First-principles data

## Lu2Zn2AsSbO2 (space group P4mm)
DFT-r2SCAN results
effective mass of electrons: 1.36 m₀

## strontium zinc oxide (space group R-3m, No. 166)
DFT (LDA) results
effective mass of electrons: 0.49 m₀

## Ca2PbBr6 (space group C2/m, No. 12)
HSE06+D3(BJ) results
remark: doubtful
effective mass of electrons: 0.79 m₀

## InScAl3Sb5 (space group Imm2, No. 44)
DFT (LDA) results
effective mass of electrons: 0.12 m₀

## Mg4P2O (space group I4/mmm)
DFT-PBEsol results
effective mass of electrons: 0.31 m₀

## Ag2HgSiS3Se (space group Cm, No. 8)
DFT-PBEsol results
effective mass of electrons: 0.12 m₀

## GeSb2S4 (space group R-3m)
rVV10 results
effective mass of electrons: 0.22 m₀

## silver metaborate (space group C2/m, No. 12)
MVS results
effective mass of electrons: 0.72 m₀

## LiCu2VSeS3 (space group Cm, No. 8)
HLE16 results
effective mass of electrons: 3.37 m₀

## CsNaZnS2 (space group I-4m2, No. 119)
LDA+U results
effective mass of electrons: 0.24 m₀

## OsIn3 (space group P4_2/mnm, No. 136)
DFT-PBEsol results
effective mass of electrons: 0.54 m₀

## MoW2N6 (space group C222)
DFT-PBEsol results
effective mass of electrons: 0.23 m₀

## Ag2CdO4 (space group I4_1/a, No. 88)
LAK results
effective mass of electrons: 2.25 m₀

## Lu2Zr2O7 (space group C2/m, No. 12)
r²SCAN+rVV10 results
effective mass of electrons: 0.49 m₀

## Sr4PbTeSe4 (space group I4/m)
DFT-r2SCAN results
remark: doubtful
effective mass of electrons: 0.18 m₀

## CaMg5P4 (space group P-3m1)
DFT-HSE06 results
effective mass of electrons: 0.40 m₀

## K4SeS5 (space group Cm)
DFT-r2SCAN results
effective mass of electrons: 0.58 m₀

## KRb3Br3ClF4 (space group Amm2, No. 38)
DFT-PBEsol results
effective mass of electrons: 1.10 m₀

## Al2Ga3P4Sb (space group R3m, No. 160)
DFT-r2SCAN results
remark: doubtful
effective mass of electrons: 0.15 m₀

## calcium pyroniobate (space group C2/m, No. 12)
HLE16 results
remark: doubtful
effective mass of electrons: 2.71 m₀

## Pb4CdSnSe6 (space group P-3m1, No. 164)
N12 results
remark: doubtful: the gap is so narrow that the bands may be inverted
effective mass of electrons: 0.12 m₀

## LiZrIrGe (space group F-43m, No. 216)
vdW-DF-cx results
effective mass of electrons: 0.47 m₀

## Cs4HFBr2 (space group P2/m, No. 10)
DFT-r2SCAN results
effective mass of electrons: 0.66 m₀

## ZnBeSi2As4 (space group I-4)
DFT (LDA) results
remark: doubtful
effective mass of electrons: 0.30 m₀

## CsBiS2 (space group R3m, No. 160)
PBEsol+D3(BJ) results
effective mass of electrons: 0.22 m₀

## ScIn2Ga2N5 (space group Imm2, No. 44)
DFT (LDA) results
effective mass of electrons: 0.16 m₀

## LiLuS2 (space group I4_1/amd, No. 141)
DFT-PBEsol results
effective mass of electrons: 0.33 m₀

## Sc3TaO7 (space group C222_1, No. 20)
DFT-PBEsol results
effective mass of electrons: 1.43 m₀

## RbK2I3 (space group P-3m1)
DFT-PBEsol results
effective mass of electrons: 0.32 m₀

## InAlO3 (space group R3m, No. 160)
DFT (LDA) results
effective mass of electrons: 0.28 m₀

## ScInN2 (space group C2/m)
DFT-PBEsol results
effective mass of electrons: 0.44 m₀

## Ca2SnTe3 (space group P-3m1, No. 164)
GLLB-SC results
effective mass of electrons: 0.26 m₀